DFT results

Calculations on a C-on-In substitution (C_In) in w-InN (charge state +1, C relaxed off-center) with HSE06 hybrid DFT (remark: from a small supercell, whose images affect the defect strongly) yield a shortest C–N distance among the neighbors of C and of its initial site of 1.40 Å, a length of each of the 2nd through 3rd shortest C–N contacts, counting neighbors of C and of its unrelaxed position of 1.42 Å and a C–N distance (4th nearest N among the neighbors of C and of its original site) of 3.10 Å.